At the scalar-relativistic r2SCAN level, the Ga + Br system (two neutral atoms in free space) (lowest electronic state found, relative to the separate atoms) (remark: not checked against measurements) shows an interatomic potential energy U(r) at r = 0.6 Å of 973.3 eV, an interatomic potential energy U(r) at r = 0.7 Å of 554.5 eV, an interatomic potential energy U(r) at r = 0.8 Å of 314.1 eV, an interatomic potential energy U(r) at r = 0.9 Å of 186.7 eV, an interatomic potential energy U(r) at r = 1 Å of 115.7 eV and an interatomic potential energy U(r) at r = 1.1 Å of 73.52 eV.

According to RPBE//rev-vdW-DF2, the decomposition of chemisorbed or physisorbed Ti(NH)Cl₂ to surface-bound TiNCl₂ and H on N/Ti-terminated TiN(100) (remark: this method puts whole depositions too far uphill) has a surface reaction energy ΔE, each adsorbate in its own cell of 0.68 eV.

According to RPBE ΔSCF on r2SCAN+rVV10 geometries, a C atom (bonded to 3 H and Si; one of 3 alike) of intact adsorbed SiMe3(OMe) on clean NiSi(010) surface (indexed in Pnma with b as the shortest axis) (coverage 0.89 per nm²) (remark: not checked against measurements; the thin slab distorts; the surface is metastable, as it has a lower form) has a core-level C 1s binding-energy shift (relative to C bonded to 3 H and Si in gaseous SiMe3(OMe), after adding the adsorbate-free surface's work function) of -0.61 eV.

At the r2SCAN+rVV10 level, the removal of one surface atom as CuBr(g) on clean Cu(111) surface after uptake of 9.1 Br atoms/nm² (0.66 nm² cell) (remark: not checked against measurements; a rebuilt layer, which a real surface needn't reach; an upper bound) shows a ΔE_removal at the most favorable site found, with any ligands drawn from the surface of 2.01 eV.